Calculated properties

[PBEsol] BN: monolayer hexagonal BN with 2 O added, and 1 B and 2 N removed, structure 858040: energy relative to the initial configuration = -0.69 eV
[r²SCAN] Ru: the Ru(0001) surface with 3 N and 3 H added, and 1 Ru removed, structure 9bd6d5: energy relative to the initial configuration = -1.54 eV
[PBEsol] SiC: 4H-SiC with 1 C, 1 N and 1 O added, and 2 Si removed, structure 4d6391: energy relative to the initial configuration = -0.54 eV
[PBEsol] Si: silicon with 1 P and 2 Sb added, and 4 Si removed, in charge state +2, structure f7b22e: energy relative to the initial configuration = -0.34 eV
[r²SCAN] HfO2: polar orthorhombic HfO2 with 1 O and 2 Ti added, and 2 Hf removed, in charge state −2, structure 900ba2: energy relative to the initial configuration = -0.40 eV
[PBEsol] SiO2: α-quartz with 1 N and 3 O added, in charge state −1, structure 5fa70c: energy relative to the initial configuration = -7.90 eV
[r²SCAN] GaN: GaN with 1 O added, and 1 Ga and 1 N removed, in charge state −1, structure 609cf9: energy relative to the initial configuration = -1.27 eV
[PBEsol] Al2O3: α-Al2O3 with 1 Hf, 2 O and 1 H added, and 1 Al removed, in charge state +2, structure 8c8552: energy relative to the initial configuration = 0.10 eV